First-principles data

A silver substitutional on cadmium in Cd2AsP3 in C2, #5 (1 of 8 replaced) was studied in DFT-r2SCAN, where its calculated widest gap near the Fermi level equals 0.854 eV and its calculated gap between filled and empty levels equals 0.000 eV.